{"formula": "orthorhombic Zr2Co2Ag", "sg": "Immm", "case": "keeping the Zr2Co2Cu lattice", "xc": "HSE06", "remark": "without LO-TO splitting", "top zone-centre optical mode [1/cm]": 366}